1. In6La [P4/nbm]: DFT (PBEsol) formation energy per atom -0.3 eV atom⁻¹
2. GaInB2As3Sb [P1]: DFT (PBEsol) formation energy per atom 0.2 eV atom⁻¹
3. Co3MoSi4 [R3]: DFT (PBEsol) formation energy per atom -0.5 eV atom⁻¹
4. Ca4Ru2CoIrSn8 [Cm]: BEEF-vdW (remark: doubtful: it includes the strain energy of another functional's geometry) formation energy per atom -0.4 eV atom⁻¹
5. GeSeTe [P2_1/m], ultrathin sheet, 1 layer: optPBE-vdW (remark: doubtful: it includes the strain energy of another functional's geometry) formation energy per atom 0.0 eV atom⁻¹
6. TiZrMg2O6 [R3]: SevenNet-0+D3(BJ) (machine-learned potential) formation energy per atom -3.1 eV atom⁻¹
7. Sn2Si5 [C2/m]: r2SCAN+rVV10 formation energy per atom 0.1 eV atom⁻¹
8. VNb2C2 [P4/mbm]: r2SCAN meta-GGA formation energy per atom -0.4 eV atom⁻¹